Computed values

According to BLYP, PrFe4P12 in Im-3 (remark: 4f moments left out) has a spin magnetic moment μ$_S$ on the iron atom of 0.00 μB.